PET-MAD-S 1.6 (machine-learned potential) predicts that SnAgKF6 (F-43m) has a longitudinal sound speed in the polycrystalline material of 3.851 km s⁻¹, a shear sound speed (polycrystalline) of 1.574 km s⁻¹ and a Debye characteristic temperature from elastic data of 200.7 K.

PET-OMat-S (machine-learned potential) predicts that Cu3Au-type Pt3Sc has a longitudinal sound speed in the polycrystalline material of 4.324 km s⁻¹, a shear sound speed (polycrystalline) of 2.243 km s⁻¹ and a Debye characteristic temperature from elastic data of 296.4 K.

DFT (r2SCAN) predicts that L10 NiCo (P4/mmm) has a longitudinal sound speed in the polycrystalline material of 6.131 km s⁻¹, a shear sound speed (polycrystalline) of 3.162 km s⁻¹ and a Debye characteristic temperature from elastic data of 479.5 K.

CHGNet 0.3.0 (machine-learned potential) gives Al2Sc (Fd-3m) (in the unit cell of DyAl2) a longitudinal sound speed in the polycrystalline material of 4.323 km s⁻¹, a shear sound speed (polycrystalline) of 1.123 km s⁻¹ and a Debye characteristic temperature from elastic data of 139.9 K.